First-principles data

- LiV4O8 (lithium vanadium oxide) (Pm, no. 6): r2SCAN+U volume 10.4 A^3/atom
- Cs2AgInCl6 double perovskite (Fm-3m, no. 225): an optimally tuned hybrid (PBE-based) tuned fraction of short-range exact exchange 41.5 %, spread of the WF selected for tuning 1.61 Å²